Simulation summary

Task: estimate the PBE result for orthorhombic Zn2Cd2SeTe3 (Pmm2).
Answer: lattice constant a 4.449 Å, lattice constant b 8.858 Å, lattice constant c 6.319 Å, density 5.449 g/cm³, mean distance to the nearest neighbour 2.650 Å and mean distance from Zn to its 4 nearest neighbours 2.652 Å

Q: What does PBEsol give for LiAgF2 (P63/mmc)?
A: The lattice constant a is 2.939 Å, the lattice constant c is 11.49 Å, the density is 5.902 g/cm³, the mean distance to the nearest neighbour is 2.130 Å and the mean distance from Ag to its 6 nearest neighbours is 2.457 Å.

Task: estimate the PBE+D3(BJ) result for an isolated sheet of Bi2SSe2 (bilayer, one layer rotated by 180°, Se directly above Bi).
Answer: lattice constant a 4.075 Å, mean distance to the nearest neighbour 2.873 Å, height between the outermost atoms 16.39 Å and spacing of the two layers' centres 9.541 Å

Q: What does PBE+D3(BJ) give for an isolated sheet of GaSe (bilayer, 0° twist, Se atop Se)?
A: The lattice constant a is 3.773 Å, the mean distance to the nearest neighbour is 2.468 Å, the height between the outermost atoms is 13.45 Å and the spacing of the two layers' centres is 8.612 Å.

Task: estimate the PBE+D3(BJ) result for a sheet of GaTe.
Answer: lattice constant a 4.071 Å, mean distance to the nearest neighbour 2.561 Å and height between the outermost atoms 5.018 Å

Task: estimate the r²SCAN+rVV10 result for an isolated sheet of C (bilayer, 0° twist, C atop C).
Answer: lattice constant a 2.457 Å, mean distance to the nearest neighbour 1.419 Å, height between the outermost atoms 3.597 Å and spacing of the two layers' centres 3.597 Å

Task: estimate the PBEsol result for trigonal CuNiCo (P3m1).
Answer: lattice constant a 2.462 Å, lattice constant c 6.100 Å, density 9.393 g/cm³, mean distance to the nearest neighbour 2.434 Å and mean distance from Co to its 12 nearest neighbours 2.465 Å

Q: What does r2SCAN give for tetragonal SnHf2SiO8 (I-4m2)?
A: The lattice constant a is 6.679 Å, the lattice constant c is 6.377 Å, the density is 7.376 g/cm³, the mean distance to the nearest neighbour is 1.834 Å and the mean distance from Hf to its 4 nearest neighbours is 2.111 Å.

Task: estimate the PBE+D3(BJ) result for an isolated sheet of GaInSeTe (bilayer, one layer rotated by 180°, Te directly above Se).
Answer: lattice constant a 4.050 Å, mean distance to the nearest neighbour 2.647 Å, height between the outermost atoms 14.29 Å and spacing of the two layers' centres 9.085 Å

Task: estimate the PBE+D3(BJ) result for an isolated sheet of AsSbSe2Te (bilayer, one layer rotated by 180°, Se directly above Te).
Answer: lattice constant a 3.955 Å, mean distance to the nearest neighbour 2.771 Å, height between the outermost atoms 16.52 Å and spacing of the two layers' centres 9.574 Å

Q: What does PBE+D3(BJ) give for an isolated sheet of Zn2PI (parallel bilayer, I-on-P stacking)?
A: The lattice constant a is 4.034 Å, the mean distance to the nearest neighbour is 2.406 Å, the height between the outermost atoms is 11.38 Å and the spacing of the two layers' centres is 7.562 Å.

Q: What does r²SCAN+D3(BJ) give for an isolated sheet of Ga2TeSe (two monolayers stacked with a 180° twist, tellurium over hollow sites)?
A: The lattice constant a is 3.918 Å, the mean distance to the nearest neighbour is 2.497 Å, the height between the outermost atoms is 13.09 Å and the spacing of the two layers' centres is 8.249 Å.

Task: estimate the PBE+D3(BJ) result for an isolated sheet of WS2 (parallel bilayer, S-on-W stacking).
Answer: lattice constant a 3.157 Å, mean distance to the nearest neighbour 2.409 Å, height between the outermost atoms 9.222 Å and spacing of the two layers' centres 6.069 Å

Q: What does PBE+D3(BJ) give for an isolated sheet of InSe (two stacked monolayers, same orientation, selenium over hollow sites)?
A: The lattice constant a is 4.026 Å, the mean distance to the nearest neighbour is 2.659 Å, the height between the outermost atoms is 13.70 Å and the spacing of the two layers' centres is 8.318 Å.

Task: estimate the rev-vdW-DF2 result for an isolated sheet of GeSb2Se4.
Answer: lattice constant a 3.990 Å, mean distance to the nearest neighbour 2.785 Å and height between the outermost atoms 10.53 Å

Q: What does rev-vdW-DF2 give for a sheet of MoSe2 (two layers, turned 180°, Se over Se)?
A: The lattice constant a is 3.299 Å, the mean distance to the nearest neighbour is 2.538 Å, the height between the outermost atoms is 10.47 Å and the spacing of the two layers' centres is 7.113 Å.